Computed values

| Formula | Space group | System | Functional | Result |
|---|---|---|---|---|
| Cd2Sr3As2Se2(100) surface | No. 58 | - | r2SCAN+rVV10 | ionization potential (IP) 3.84 eV |
| Mg3YN3 | No. 194 | - | r²SCAN | mass per unit volume 3.68 g/cc; energy relative to the most stable decomposition products 51 meV per atom; crystal binding energy relative to isolated atoms 4.54 eV per atom |
| PdNi2Te2(001) surface | No. 11 | slab: large | r²SCAN | ΔE_F* (r2SCAN) 0.65 eV |
| SiTeS | No. 14 | - | G₀W₀@r2SCAN (with r2SCAN's spin-orbit coupling added) | calculated direct QP gap (G₀W₀+SOC) 3.40 eV; calculated ΔE_g (direct minus fundamental, SOC-corrected G0W0) 0.08 eV |